Computed values

amorphous InGaZnO$_{4}$ with a low mass density of 5.24 g cm⁻³, Ga atom (bonded to 5 O; 2.04 Å from the defect) at an O vacancy holding one H (charge +1; as H on metal; the missing O was bonded to 2 In and 1 Ga; nearest metals In at 2.0 Å, Ga at 2.0 Å, In at 2.1 Å, Ga at 3.0 Å and In at 3.5 Å) by LAK on r2SCAN geometries (remark: such values missed their lab check; a learned potential made the glass; the sign means little, as η is near 1) -> quadrupole coupling C_Q of ⁷¹Ga 10.7 MHz